When CrReB (Cmc21) is calculated with DFT (r2SCAN), the density is 13.23 g/cm³, the cohesive energy is 6.02 eV/atom and the states at Fermi level is 0.651 per eV per atom.
We ran DFT-PBE on LaPt5As (P4/mmm) and found that its volume is 18.3 Å³ per atom.